First-principles data

According to RPBE, Cl-for-Sc substitution at the Al3Sc(111)‖3C-SiC(111) (Si-terminated) coincidence interface (Γ = 1/1.16 atoms/nm², 4:13 interface supercell, twisted by 13.9°, SiC lattice strained 4.1% and 4.1%) (remark: not checked against measurements; an idealized interface, with no sites tried inside the SiC) has a solute segregation energy to the energetically preferred site from a substitutional site in bulk Al3Sc (negative if bound) of -1.94 eV.

At the RPBE level, Ru substituting for Al at the coincidence interface of Al3Sc(111) with Ti-terminated TiN(111) (one solute atom per 0.87 nm², matched at 1:4 surface cells, rotated by 0°, TiN strained by -3.4% and -3.4%) (remark: not checked against measurements; an idealized interface, with no sites tried inside the TiN) shows a solute segregation energy to the energetically preferred site from a substitutional site in bulk Al3Sc (negative if bound) of 0.30 eV.

According to r²SCAN, W replacing Sc at the Σ3 (112) symmetric tilt boundary about [1-10] in Cu3Au-type Al3Sc (solute swapped for a Sc atom 3.5 Å from the plane of the boundary, one per 1.64 nm² of boundary area) (remark: not checked against measurements) has an energy change on moving the solute from a substitutional site in bulk Al3Sc to the segregation site of -0.62 eV.